1. reaction Ru(acac)2(CO)2* → Ru(acac)2(CO)* + CO* on Ru(0001) precovered with 5.0 CH3 per nm², 1.59 nm² cell, acac: acetylacetonate: harmonic transition-state theory on optB88-vdW//rev-vdW-DF2 (remark: the same calculation in rev-vdW-DF2 missed its lab check on clean surfaces' barriers; may be too fast, as any rise to the separated fragments isn't counted) log10 of the forward rate constant in s⁻¹ at 200 °C 10.2, log10 of the forward rate constant in s⁻¹ at 300 °C 10.7, log10 of the forward rate constant in s⁻¹ at 400 °C 11.0
2. reaction Rh(MeCp)* + H* → Rh* + MeCpH* on Rh(100), MeCpH: 1-methylcyclopentadiene: harmonic transition-state theory on r²SCAN+rVV10//rev-vdW-DF2 (remark: the same calculation in rev-vdW-DF2 missed its lab check on barriers; a ligand is bound by another atom than usual; an adsorbate's ring lies on the surface, and has nearly left its metal; the saddle is only one stage's, and another may be higher; the barrier may be far too high, as the path may not begin at the reactant's lowest pose; DFT didn't follow the whole path) log10 of the forward rate constant in site⁻¹ s⁻¹ at 200 °C and unit coverages -3.8, log10 of the forward rate constant in site⁻¹ s⁻¹ at 300 °C and unit coverages -0.9, log10 of the forward rate constant in site⁻¹ s⁻¹ at 400 °C and unit coverages 1.2
3. reaction MoH2Cp2* + O* → MoH2(Cp)* + cyclo[CH(O)CHCHCHCH]* on Mo(111): harmonic transition-state theory on optB88-vdW//rev-vdW-DF2 (remark: the same calculation in rev-vdW-DF2 missed its lab check on barriers; an adsorbate's ring lies on the surface, and has nearly left its metal; the barrier may be far too high, as the path may not begin at the reactant's lowest pose; DFT didn't follow the whole path) log10 of the forward rate constant in site⁻¹ s⁻¹ at 200 °C and unit coverages -9.5, log10 of the forward rate constant in site⁻¹ s⁻¹ at 300 °C and unit coverages -5.5, log10 of the forward rate constant in site⁻¹ s⁻¹ at 400 °C and unit coverages -2.7
4. reaction Ni(CH2CHCH2)(Cp)* → Ni(CH2CCH2)(Cp)* + H* on Si-terminated NiSi2(111) precovered with 5.2 CH2CHCH2 per nm², A = 1.15 nm²: harmonic transition-state theory on r²SCAN+rVV10//rev-vdW-DF2 (remark: the same calculation in rev-vdW-DF2 missed its lab check on clean surfaces' barriers; the surface itself rearranges; the layer rearranges into a lower form than its reference; the layer has a lower arrangement that the search missed; counts from the reactant's rearranged layer; the top may be too high, as its layer is in a higher form than the reactant's; the search may have missed a lower arrangement of the layer; may be too fast, as any rise to the separated fragments isn't counted) log10 of the forward rate constant in s⁻¹ at 200 °C -13.3, log10 of the forward rate constant in s⁻¹ at 300 °C -9.0, log10 of the forward rate constant in s⁻¹ at 400 °C -6.0